Calculated properties

We ran DFT (PBEsol) on a (001) surface slab of Hf2PtAu (ca. 13 Å thick, in the ordered crystal's own setting, outermost Hf sites occupied by Zr) and found that its WF is 3.09 eV.
We ran r2SCAN meta-GGA on Mg3PtPd2 (101) [P4/mmm] (slab thickness = 11.5 Å) and found that its WF is 3.66 eV.
When YRhPdZn (110) [F-43m] (slab thickness = 4.5 Å) is calculated with r2SCAN+D3(BJ)-ATM, the WF is 3.34 eV.
When a (100) surface slab of Mn2Ga5 (thickness of about 9 Å, with substitution of the outermost Ga by In) is calculated with DFT (PBEsol), the WF is 4.03 eV.